{"formula": "Pd2NCl", "sg": "P-6m2, hexagonal", "xc": "rev-vdW-DF2", "calculated Eg [eV]": 0.00}
{"formula": "PdCo2Fe4Mn", "sg": "I4/mmm, tetragonal", "xc": "PBEsol+DMFT", "calculated Eg [eV]": 0.00}
{"formula": "Mg6SeS2Te3", "sg": "P31m, trigonal", "case": "(0001) biaxial strain, ε = +1%", "xc": "r2SCAN+D4", "calculated Eg [eV]": 2.28}
{"formula": "OsLiP2O6", "sg": "R3m, rhombohedral", "xc": "AM05", "remark": "doubtful: the gap is so narrow that the bands may be crossed or inverted", "calculated Eg [eV]": 0.06}
{"formula": "Ti2ZrBa3O9", "sg": "Amm2, orthorhombic", "xc": "HSE06", "calculated Eg [eV]": 3.51}
{"formula": "V3Se4", "sg": "P-1", "case": "+2.25% uniaxial strain along [100]", "xc": "HSE06", "remark": "doubtful", "calculated Eg [eV]": 0.00}
{"formula": "As4S3Te3", "sg": "Cm, monoclinic", "xc": "B3LYP", "calculated Eg [eV]": 1.20}
{"formula": "SnNi8Ca3", "sg": "R3m, rhombohedral", "case": "under 5 GPa", "xc": "PBEsol", "calculated Eg [eV]": 0.00}
{"formula": "orthorhombic-I hafnium oxide", "sg": "Pbca, orthorhombic", "case": "-1% [100] uniaxial strain", "xc": "PBEsol", "calculated Eg [eV]": 4.25, "experiment": "HfO2 (phase not stated): band gap 6.0 eV (gate oxide)"}
{"formula": "Ni9TiZrY", "sg": "R3m, rhombohedral", "case": "(0001) biaxial strain, ε = +2%", "xc": "HSE06", "calculated Eg [eV]": 0.00}
{"formula": "V2Hf3C4N", "sg": "R3m, rhombohedral", "xc": "rMS-RPBEl", "calculated Eg [eV]": 0.00}
{"formula": "scandium(III) sulfide (Sc2S3)", "sg": "Fddd, orthorhombic", "xc": "DD-PBE0", "calculated Eg [eV]": 1.95, "experiment": "band gap 2.8 eV"}